{"compound": "MnNbB4", "space_group": "Pmmm", "method": "GGA-PBEsol", "net magnetic moment μ [Bohr magnetons per atom]": 0.00}
{"compound": "MoNbTaP3", "space_group": "P3m1", "method": "revPBE", "theoretical band gap E_g [eV]": 0.00}